DFT results

Formula	Symmetry	Case	Functional	N↑ − N↓ summed over all N atoms [electrons]	N↑ − N↓ summed over all Sc atoms [electrons]	N↑ − N↓ summed over all Si atoms [electrons]
β-Si3N4	P63/m	scandium at the silicon position (Sc(Si)), charge state 0, total spin 1/2, point group approx. Cs	DD-PBE0 on HSE06 geometries	1.00	-0.01	0.00